- zinc-blende carborundum, carbon-site calcium (Ca_C): r²SCAN (remark: the spin is unsure) on-site magnetic moment of Ca in the +1 charge state, integrated over the PAW sphere 0.13 μ_B, on-site magnetic moment of Ca in the 0 charge state, integrated over the PAW sphere 0.13 μ_B